First-principles data

* α-quartz SiO₂ [No. 154], substitutional Pb impurity at the Si site, charge -1, spin 1/2, about C1 symmetry, nucleus: Si with 4 O at 1.57 to 1.63 Å, 3.39 Å from the atom with the most spin: hybrid DFT (HSE06) spin density integrated over the atom's Voronoi cell 0.005 electrons, atomic s spin population ρ_s (PAW sphere) 0.002 electrons, p contribution to the site's PAW-sphere spin magnetisation 0.002 electrons, integrated d spin density inside the atomic PAW sphere 0.001 electrons
* α-As₂Te₃ [No. 12], substitutional Be impurity at the As site, 4i site, CN = 6 (Te), mean d = 2.87 Å: hybrid DFT (HSE06) (remark: this charge state isn't settled) nearest-neighbour Be–Te distance, charge state -1 2.41 Å, off-centre displacement of the Be atom at charge -1 0.80 Å
* a single W adatom on Ta(110) with Mg in a quarter of its top layer: r2SCAN+rVV10 (remark: this method missed its lab check on metal adatoms; the added element's arrangement is assumed; one such structure, met by chance) adsorption energy from the free atom, once it has entered or rearranged the surface -8.675 eV
* amorphous InZnO_x (In/Zn = 1/2), Zn atom (bonded to 4 O; 3.82 Å from the defect) at interstitial H (charge -1; as a hydroxyl; nearest metals Zn at 2.2 Å, Zn at 2.4 Å, Zn at 2.5 Å, In at 2.7 Å and In at 2.7 Å): DFT (r2SCAN) (remark: not checked against measurements; a learned potential made the glass; metals trap two of the electrons, and in HSE06 such forms are almost never as stable as charge +1; includes a lasting rearrangement of the glass; without the cell's charged background, about 0.2 eV higher per unit of positive charge; with the core hole its sign may differ) initial-state Zn 1s core-level shift (CLS) from the mean Zn binding energy in the defect-free film -0.03 eV, initial-state chemical shift of the Zn 1s XPS binding energy from the same atom's defect-free value -0.06 eV
* ZrHfO₄ [No. 7], complex formed by a substitutional Al impurity at the Hf site and a substitutional N impurity at the O site, polar orthorhombic phase, Hf and Zr in alternate (001) planes, charge -1, spin 1/2, on the O site with 2 Hf and 1 Zr at a mean 2.11 Å, about C1 symmetry, nucleus: O with 1 Al at 1.99 Å, 1 Hf at 2.01 Å and 1 Zr at 2.14 Å, 2.64 Å from the atom with the most spin: r2SCAN on HSE06 geometries (remark: this charge is never the stable one; the sign means little, as η is near 1) eQV_zz/h at the ¹⁷O nucleus -1.50 MHz
* amorphous InGaO_x (In/Ga = 3/1), O atom (bonded to 4 In at 2.17 to 2.25 Å), melt-quench model no. 7, without defects: DFT (r2SCAN) (remark: such values missed their lab check; a learned potential made the glass; the sign means little, as η is near 1) C_Q(¹⁷O) 1.45 MHz, EFG tensor asymmetry 0.90
* monoclinic ZrO2 [P21/c], As on O's site, on the O site with 3 Zr neighbours at a mean 2.09 Å, net spin 1 μB at charge +2 and 0 μB at charge +1: HISS (remark: it has rearranged away from the named sites; one charge is never the lowest (negative U); the host also self-traps holes; such values missed their lab check) E_em^vert (h⁺ capture, initial q = +1) 2.13 eV, vertical photoionisation energy for hole release from charge state +2 4.26 eV
* a-In–Ga–Zn–O with cation ratio In:Ga:Zn = 1:1:4, O atom (bonded to 2 In and 2 Zn at 2.00 to 2.20 Å), melt-quench model no. 6, without defects: DFT (r2SCAN) (remark: such values missed their lab check; a learned potential made the glass) C_Q(¹⁷O) 2.37 MHz, EFG tensor asymmetry 0.56
* AlN(0001) with three F for every four top Al atoms, ligand transfer F* + Hacac → acac* + HF, which hands acac to a top Al atom (originally bonded to 3 N and 3 F), 1.33 nm² slab cell: RPBE//r2SCAN+rVV10 (remark: r2SCAN+rVV10 missed its lab check on barriers; a bond has opened before the start, over an unknown barrier; the barrier may be largely the molecule's release from another site; the polar slab has an unscreened field) activation energy from the adsorbed state 0.56 eV, transition-state energy relative to the separated reactants -1.34 eV, reverse barrier from the adsorbed products 0.50 eV
* bare cubic TaN(100), distorted, intact adsorbed SiH2I2, coverage 0.65 per nm²: r2SCAN on r2SCAN+rVV10 geometries (remark: the thin slab distorts; the surface is metastable, as it has a lower form; at best metastable, as a reacted form is lower) Φ (with adsorbate) 3.58 eV
* Si_W substitutional defect in amorphous W₃₆Si₁₄N₅₀, avg. over sites: DFT (r2SCAN) (remark: not checked against measurements; a learned potential made the glass; sites were chosen for an easy hop of the host's atom) solute–vacancy binding energy for an adjacent W vacancy (positive = attraction) 0.30 eV
* reaction Ti(CH3CH(CH3)O)2* → Ti(CH3CH(CH3)O)* + CH3CH(CH3)O* on Si/Ti-terminated Ti5Si3(0001): r2SCAN+rVV10//rev-vdW-DF2 (remark: the same calculation in rev-vdW-DF2 missed its lab check; run without spin, with rev-vdW-DF2's change with spin added; the program warned about an electronic state; the saddle has no imaginary mode on a rigid slab) E_TS − E_IS, with the adsorbed reactant as initial state 0.74 eV
* amorphous In₃GaZn₂O₈ capped with amorphous HfO₂, Ga atom (bonded to 3 O at 1.83 to 1.88 Å and 1 N at 1.87 Å; bonded to the added N; 1.0 Å into the amorphous In3GaZn2O8 from the interface) at N on O's site with added H (charge 0; 0.9 Å into the amorphous In3GaZn2O8 from the interface) in a stack: r2SCAN ΔSCF on HSE06 geometries (remark: atoms' shifts narrowly missed their lab check; one small model of the interface) Ga 2p chemical shift from the average binding energy in the bulk-like region of the amorphous In₃GaZn₂O₈ in the absence of the defect -0.12 eV
* shorted MIM capacitor with a wurtzite Al₀.₆₇Sc₀.₃₃N(0001) dielectric and Pt(111) electrodes, 8 cation planes thick, ordered alloy with zigzag chains of the rarer cation, fcc Pt strained to fit the film, single domain, with 1/3 O added for each outermost cation at its top interface, polarized away from the top interface: PBEsol with a finer k-mesh on r2SCAN+rVV10 geometries (remark: the same calculation in HSE06 missed its lab check; an interface reacted) electron Schottky barrier height with polarization pointing away from the interface 1.26 eV, electron barrier Φ_e at the interface with positive bound polarization charge 1.89 eV, p-type Schottky barrier with polarisation pointing away from the interface 1.67 eV, hole Schottky barrier height with polarization pointing toward the interface 1.04 eV
* hexagonal GaN, complex formed by a substitutional As impurity at the N site and a substitutional Fe impurity at the Ga site, charge -1, spin 2, about C1 symmetry, nucleus: Ga with 4 N at 1.90 to 1.96 Å, 3.23 Å from the atom with the most spin: DD-PBE0 on HSE06 geometries C_Q(⁶⁹Ga) -12.9 MHz, spin density integrated over the atom's Voronoi cell 0.008 electrons
* N₂O on (CH₃)₃CN-precovered Mo(110) (2.9 (CH₃)₃CN/nm²), slab cell with a surface area of 1.75 nm²: rev-vdW-DF2 (remark: this method missed its lab check on clean surfaces; an adsorbed state may be short-lived; it may split as it lands) adsorption energy, with more negative values meaning stronger binding -2.41 eV